Crystal & Symmetry & Case & Method & Remark & Energy of substitution [eV] \\
\hline
MgSiO3 post-perovskite & Cmcm & Pb substituting for Si, 1 in 6 & AM05 & doubtful: it includes the strain energy of another functional's geometry & 7.86 \\
In$_{3}$B$_{3}$P$_{5}$As & P3m1, No. 156 & point defect Ge$_{\mathrm{In}}$ (site 2 of 3), substitution level 1/9 & PBEsol & - & 0.08 \\
TaSn$_{4}$S$_{6}$Se$_{4}$ & P3m1, No. 156 & point defect Bi$_{\mathrm{Sn}}$ (site 2 of 4), substitution level 1/12 & r²SCAN+D3(BJ) & - & 1.37 \\
Sr$_{3}$MgN & R$\bar{3}$m, No. 166 & point defect P$_{\mathrm{N}}$, substitution level 1/7 & HSE06 & doubtful: it includes the strain energy of another functional's geometry & -1.40 \\
D022 NbPd$_{3}$ & - & point defect Pt$_{\mathrm{Pd}}$ (site 1 of 2), substitution level 1/27 & r²SCAN+D3(BJ)-ATM & - & -0.45 \\
Sc$_{4}$Pt$_{2}$Zn & R$\bar{3}$m, No. 166 & point defect Mg$_{\mathrm{Sc}}$ (11-fold site), substitution level 1/16 & r2SCAN & - & 0.23 \\
ordered PdSe$_{0.5}$S$_{1.5}$ & P2$_{1}$, No. 4 & point defect Bi$_{\mathrm{Se}}$, substitution level 1/4 & LDA & doubtful: it includes the strain energy of another functional's geometry & 0.04 \\
Zn$_{3}$SbI$_{3}$ & Pm, No. 6 & point defect Ge$_{\mathrm{Sb}}$, substitution level 1/4 & r2SCAN & - & 1.24 \\
Mg$_{3}$SnSe$_{4}$ & I$\bar{4}$2m, No. 121 & point defect Cu$_{\mathrm{Sn}}$, substitution level 1/5 & r2SCAN & - & -0.17 \\
ordered Sn$_{0.2}$Si$_{0.8}$ & C2/c, No. 15 & point defect P$_{\mathrm{Si}}$ (site 2 of 4), substitution level 1/24 & optPBE-vdW & doubtful & 0.14 \\
Ca$_{2}$Pd$_{2}$Cu & C2/m, No. 12 & point defect Ni$_{\mathrm{Pd}}$, substitution level 1/12 & PBEsol & doubtful: it relaxed to a cell whose proportions differ from the given one's by over 8% & 1.07 \\
RbKMg$_{2}$H$_{6}$ & P4/mmm, No. 123 & point defect Na$_{\mathrm{K}}$, substitution level 1/4 & optB86b-vdW & doubtful: it includes the strain energy of another functional's geometry & 0.56 \\
HfTiPd$_{4}$Al$_{2}$ & P$\bar{6}$m2, No. 187 & point defect Si$_{\mathrm{Al}}$, substitution level 1/8 & r2SCAN & - & 0.16 \\
CoFe & P-6m2 & Mn substituting for Fe, 1 in 18 & r2SCAN & - & 0.22 \\
Hf$_{5}$Ga$_{2}$C$_{3}$ & C2/m, No. 12 & point defect P$_{\mathrm{C}}$ (site 2 of 2), substitution level 1/9 & r²SCAN+SOC & doubtful: it includes the strain energy of another functional's geometry & 0.73 \\
calcium metagermanate perovskite & Pnma, No. 62 & point defect Sn$_{\mathrm{Ge}}$, substitution level 1/8 & mBEEF & doubtful: it includes the strain energy of another functional's geometry & 0.18 \\
Cu2GaAlO4 & P-3m1 & Sn substituting for Ga, 1 in 4 & r2SCAN & - & 3.42 \\
GeSi7 & I-42m & Al substituting for Si (site 2 of 3), 1 in 28 & r2SCAN & - & 0.93 \\
TaWS$_{2}$Se$_{2}$ & Pm, No. 6 & point defect Br$_{\mathrm{Se}}$ (site 1 of 4), substitution level 1/8 & PET-OMat-S (machine-learned potential) & doubtful: it includes the strain energy of another functional's geometry & 0.99 \\
PdAuSn4 & P4/mmm & In substituting for Sn, 1 in 16 & r2SCAN & - & -0.42 \\
Sn$_{4}$GeSi$_{7}$ & P1, No. 1 & point defect Ga$_{\mathrm{Sn}}$ (site 2 of 4), substitution level 1/12 & HSE06 & - & -0.30 \\
LaSc$_{2}$Ga$_{2}$ & I4/mmm, No. 139 & point defect Zr$_{\mathrm{Sc}}$, substitution level 1/10 & r2SCAN & - & 0.36 \\
Ba$_{2}$Au$_{4}$Ga$_{3}$Sn & C222, No. 21 & point defect Ni$_{\mathrm{Au}}$ (site 2 of 3), substitution level 1/12 & HSE06 & - & 0.61 \\
K2MnGeF6 & R-3 & In substituting for Ge, 1 in 4 & r2SCAN & - & -0.62 \\
TiRhPdGa & I-4m2 & Sn substituting for Ga, 1 in 8 & rMS-RPBEl & doubtful: it includes the strain energy of another functional's geometry & 0.73 \\
ζ′-Au$_{5}$Sn & - & point defect Bi$_{\mathrm{Sn}}$, substitution level 1/4 & LDA & doubtful: it includes the strain energy of another functional's geometry & 0.70 \\
CaIn$_{6}$Sn & P4/mmm, No. 123 & point defect Cd$_{\mathrm{In}}$ (site 1 of 2), substitution level 1/24 & PET-MAD-S 1.6 (machine-learned potential) & - & 0.14 \\
silver aluminium selenide & P$\bar{4}$m2, No. 115 & point defect Zn$_{\mathrm{Ag}}$, substitution level 1/8 & SevenNet-0 (machine-learned potential) & - & -0.69 \\
Ca$_{2}$MoN$_{3}$ & P$\bar{1}$, No. 2 & point defect S$_{\mathrm{N}}$ (site 2 of 3), substitution level 1/18 & r2SCAN & - & 0.50 \\
Ag$_{3}$CuIn$_{4}$Te$_{8}$ & P$\bar{4}$, No. 81 & point defect As$_{\mathrm{Te}}$ (next to 1 Ag, 1 Cu and 2 In), substitution level 1/16 & PBEsol & - & 0.78 \\
Mo4Ge3Si5 & P4mm & Nb substituting for Mo (site 4 of 4), 1 in 16 & PBEsol & - & -0.10 \\
Pt2Te & C2/m & Pd substituting for Pt (8-fold site), 1 in 24 & r2SCAN & - & -0.16 \\